DFT results

wurtzite GaN (space group P63mc), F on N's site next to Fe on Ga's site, charge +1, spin 2, about Cs symmetry, nucleus: Ga with 4 N at 1.94 to 1.95 Å, 3.01 Å from the atom with the most spin, mean of 2 alike by HSE06 (remark: the isotropic part lacks core polarization) → ⁶⁹Ga isotropic hyperfine coupling 8.55 MHz, b(⁶⁹Ga) (axial hf term, A∥ = a + 2b) 0.87 MHz
beta-Ga2O3, lithium–zirconium complex (Li_Ga–Zr_Ga), charge +1, spin 1, on the Ga site with 4 O at a mean 1.84 Å and the Ga site with 6 O at a mean 2.00 Å, about C1 symmetry, nucleus: Ga with 4 O at 1.81 to 1.89 Å, 3.54 Å from the atom with the most spin by DD-PBE0 on HSE06 geometries (remark: the isotropic part lacks core polarization) → ⁶⁹Ga isotropic hyperfine coupling -40.3 MHz, b(⁶⁹Ga) (axial hf term, A∥ = a + 2b) 0.69 MHz